Simulation summary

| Formula | Case | Method | Remark | Result |
|---|---|---|---|---|
| N2H4 adsorbed on Ru(10-15) precovered with 1.8 (Cp) per nm² | 1.69 nm² cell | RPBE//rev-vdW-DF2 | the same calculation in rev-vdW-DF2 missed its lab check on clean surfaces | ΔE_ads (negative for stable adsorption) -0.63 eV |
| CO adsorbed on bare tetragonal SrTiO3(001) with SrO termination | coverage 0.83 per nm², intact | HSE06-D3//r²SCAN+rVV10 | the real surface's reconstruction is left out; a bond of the surface opens | binding energy to the surface (negative if bound) -1.26 eV |
| O2 adsorbed on bare Ge(111), with adatoms and rest atoms (2×2) | coverage 0.60 per nm², intact | ωB97M-V//r²SCAN+rVV10 | the same calculation in r2SCAN+rVV10 missed its lab check; at best metastable, as a reacted form is lower in r2SCAN+rVV10; a bond of the surface opens | binding energy to the surface (negative if bound) -1.07 eV |
| CH3CH(CH3)NC(CH3)NC(CH3)CH3 adsorbed on the (100) facet of NiAl with Al as the terminating layer | - | rev-vdW-DF2 | this method missed its lab check | ΔE_ads (negative for stable adsorption) -3.55 eV; formation energy referenced to gas-phase CH4, NH3 and H2 4.34 eV |
| Ir(100) with adsorbed cyclo-CH(CH2CH3)CH2CH2CH2CH2 | - | rev-vdW-DF2 | this method missed its lab check | ΔE_ads (negative for stable adsorption) -0.92 eV; formation energy relative to CH4(g) and H2(g) 3.71 eV |
| adsorbed SiH3N(CH3)2 on tetragonal WSi2(112) (Si termination, 18.5 W/nm² preadsorbed) | 1.24 nm² cell | RPBE//rev-vdW-DF2 | the same calculation in rev-vdW-DF2 missed its lab check on clean surfaces; a pose with a barely broken bond is lower; an adsorbed state may be short-lived; it may split as it lands; the layer is metastable | ΔE_ads (negative for stable adsorption) -2.69 eV |